According to r²SCAN+rVV10, anatase TiO₂ co-doped with 1 B substituting for Ti and 1 interstitial H per 8 formula units (lowest arrangement found, stress-free, space group P1) (remark: not checked against measurements) has a min(a, b, c) of 3.770 Å, a second-longest unit-cell edge of 3.780 Å, a largest of the lattice constants a, b and c of 9.504 Å, a V/f.u. of 33.84 Å3 and a maximum atomic displacement from ideal positions of 1.12 Å.
According to r²SCAN+rVV10, brookite TiO2 with 1 Al for Ti and 1 Cl for O in 16 formula units (lowest arrangement found, stress-free, space group P1) (remark: not checked against measurements; the brookite cell's phonons weren't tested) has a min(a, b, c) of 5.124 Å, a second-longest unit-cell edge of 5.479 Å, a largest of the lattice constants a, b and c of 9.205 Å, a V/f.u. of 32.29 Å3 and a maximum atomic displacement from ideal positions of 0.38 Å.
At the r²SCAN+rVV10 level, anatase TiO₂ co-doped with 1 La substituting for Ti and 1 interstitial H per 16 formula units (lowest arrangement found, stress-free, space group Pm) (remark: not checked against measurements) shows a min(a, b, c) of 3.777 Å, a second-longest unit-cell edge of 3.787 Å, a largest of the lattice constants a, b and c of 10.007 Å, a V/f.u. of 35.79 Å3 and a maximum atomic displacement from ideal positions of 0.76 Å.
At the r²SCAN+rVV10 level, an α-PbO₂-type (TiO₂)_8 cell with 4 × F_O and 1 × V_Ti (lowest arrangement found, stress-free, space group P1) (remark: not checked against measurements; the α-PbO2-type cell's phonons weren't tested) shows a min(a, b, c) of 4.552 Å, a second-longest unit-cell edge of 4.930 Å, a largest of the lattice constants a, b and c of 5.518 Å, a V/f.u. of 30.96 Å3 and a maximum atomic displacement from ideal positions of 0.24 Å.
According to r²SCAN+rVV10, the hexagonal 4H polymorph of CdZrO₃ (stress-free, space group P1) (remark: not checked against measurements; the 4H hexagonal cell's phonons weren't tested) has a min(a, b, c) of 5.624 Å, a second-longest unit-cell edge of 5.635 Å, a largest of the lattice constants a, b and c of 10.187 Å, a V/f.u. of 70.22 Å3 and a maximum atomic displacement from ideal positions of 3.44 Å.
At the r²SCAN+rVV10 level, the α-PbO₂ form of TiO₂ co-doped on the O sublattice with 1 N and 1 F per 8 formula units (lowest arrangement found, stress-free, space group P1) (remark: not checked against measurements; the α-PbO2-type cell's phonons weren't tested) shows a min(a, b, c) of 4.547 Å, a second-longest unit-cell edge of 4.911 Å, a largest of the lattice constants a, b and c of 5.517 Å, a V/f.u. of 30.80 Å3 and a maximum atomic displacement from ideal positions of 0.24 Å.
At the r²SCAN+rVV10 level, an anatase cell of 8 TiO₂ units in which boron replaces 1 of the titanium atoms and fluorine replaces 1 of the oxygen atoms (lowest arrangement found, stress-free, space group P1) (remark: not checked against measurements) shows a min(a, b, c) of 3.776 Å, a second-longest unit-cell edge of 3.790 Å, a largest of the lattice constants a, b and c of 9.421 Å, a V/f.u. of 33.69 Å3 and a maximum atomic displacement from ideal positions of 1.13 Å.
According to r²SCAN+rVV10, SrSnO₃ with the defect pyrochlore structure (stress-free, space group Fd-3m) (remark: not checked against measurements; the defect-pyrochlore cell's phonons weren't tested) has a min(a, b, c) of 10.586 Å, a second-longest unit-cell edge of 10.586 Å, a largest of the lattice constants a, b and c of 10.586 Å, a V/f.u. of 74.15 Å3 and a maximum atomic displacement from ideal positions of 0.20 Å.